Q: What does r2SCAN meta-GGA give for Ta3W2Mo3P8 in Pm?
A: The cell length a is 5.665 Å, the lattice parameter b is 3.258 Å and the c is 12.94 Å.

Q: What does DFT (PBEsol) give for In substituting for Sn in TlSnCl3 in R3c (1 in 6)?
A: The cell length a is 7.626 Å, the c is 18.69 Å, the avg. dopant–NN distance (3 neighbors) is 2.702 Å and the ΔV_atom/V_atom is 0.019 %.

Q: What does r2SCAN meta-GGA give for Sb_Te (site 3 of 4) in BeZn7Te8 in Amm2 (dopant: Sb, 6.25%)?
A: The cell length a is 8.506 Å, the lattice parameter b is 8.552 Å, the c is 12.19 Å, the avg. dopant–NN distance (4 neighbors) is 2.560 Å and the ΔV_atom/V_atom is -0.262 %.

Q: What does r2SCAN meta-GGA give for Zr_In in chalcopyrite copper indium sulfide in I-42d (substitution level 1/8)?
A: The cell length a is 5.507 Å, the c is 11.22 Å, the avg. dopant–NN distance (4 neighbors) is 2.482 Å and the ΔV_atom/V_atom is 0.288 %.

Q: What does r2SCAN meta-GGA give for Pb_In in In2GaAs2Sb in I-4m2 (substitution level 1/10)?
A: The cell length a is 4.336 Å, the c is 18.53 Å, the avg. dopant–NN distance (4 neighbors) is 2.842 Å and the ΔV_atom/V_atom is 1.480 %.

Task: estimate the HSE06 hybrid DFT result for Sn substituting for Fe in NaFeO2 in Pc (1 in 8).
Answer: cell length a 5.817 Å, lattice parameter b 7.127 Å, c 5.411 Å, avg. dopant–NN distance (4 neighbors) 2.039 Å and ΔV_atom/V_atom 2.807 %

Task: estimate the r²SCAN+D3(BJ) result for P_Se (site 1 of 5) in HfSSe in P1 (substitution level 1/10).
Answer: cell length a 3.684 Å, lattice parameter b 6.968 Å, c 14.20 Å, avg. dopant–NN distance (3 neighbors) 2.547 Å and ΔV_atom/V_atom -1.883 %

Q: What does r2SCAN meta-GGA give for Nb2V2CN3 in P3m1?
A: The cell length a is 2.906 Å, the c is 10.64 Å, the mass density is 7.289 g/cm^3, the avg. NN distance rNN is 2.108 Å and the minimum interatomic distance is 2.061 Å.